Calculated properties

Q: What does DFT-PBE give for Ge-II?
A: The average DOS within approximately ±0.2 eV of the Fermi level is 0.409 states/eV per atom and the mean magnitude of the group velocity on the Fermi surface is 13.21 10⁵ m/s.

Task: estimate the DFT-PBEsol result for monoclinic NiCo$_{3}$C$_{2}$ in Pm (-1.2% equibiaxial strain in (001)).
Answer: average DOS within approximately ±0.2 eV of the Fermi level 0.613 states/eV per atom, E$_{strained}$ − E$_{unstrained}$ 2.736 meV atom⁻¹ and average of the two in-plane principal stresses (tension taken as positive) -4.105 GPa

Task: estimate the DFT-PBEsol result for Mn2AlSb in P21 (+2% uniaxial strain along [001], other dimensions held).
Answer: average DOS within approximately ±0.2 eV of the Fermi level 0.566 states/eV per atom, spin polarization P close to the Fermi level -32.65 % and largest single-site spin moment (m$_{max}$) 2.502 Bohr magnetons

Q: What does RPBE give for HfTaC2 in R-3m?
A: The average DOS within approximately ±0.2 eV of the Fermi level is 0.276 states/eV per atom and the mean magnitude of the group velocity on the Fermi surface is 7.529 10⁵ m/s.

Q: What does DFT (LDA) give for hexagonal ZnGeN$_{2}$ in P$\bar{6}$m2 (8 GPa)?
A: The average DOS within approximately ±0.2 eV of the Fermi level is 0.285 states/eV per atom.

Q: What does revTPSS give for monoclinic IrPdPt$_{2}$Si$_{4}$ in Pm?
A: The average DOS within approximately ±0.2 eV of the Fermi level is 0.235 states/eV per atom.

Q: What does revPBE+D3(BJ) give for tetragonal BiHgCs$_{2}$Cl$_{6}$ in P4/mmm?
A: The average DOS within approximately ±0.2 eV of the Fermi level is 0.200 states/eV per atom.

Q: What does optB88-vdW give for tetragonal ZnGeS2 in P4mm, tetragonal?
A: The average DOS within approximately ±0.2 eV of the Fermi level is 0.144 states/eV per atom.